First-principles data

compound; space group; system; functional; remark; distance from Cd to Si (the 4 nearest Si) [Å]; stretching force constant between Cd and Si (the 4 nearest Si) [eV/Å²]
3C-SiC; F-43m; Cd on C's site, charge +4; GGA-PBEsol; from a small supercell, whose images affect the defect strongly; 2.40; 8.8